Calculated properties

formula & system & functional & remark & intrinsic-atomic-orbital (IAO) charge of Zn (ground state) [e] \\
\hline
a-SiO2/a-InGaZnO4 stack & Zn atom (bonded to 4 O at 1.92 to 2.07 Å; 2.4 Å from the defect's centre; 6.1 Å into the amorphous InGaZnO4 from the other interface) at an O vacancy with added H (charge +3; 6.3 Å into the amorphous InGaZnO4 from the interface) in a stack & DFT-HSE06 & one small model of the interface; includes a wider rearrangement of the stack; an unsure alignment; atoms move off their sites; the passivant doesn't stay bonded at the defect & 1.51 \\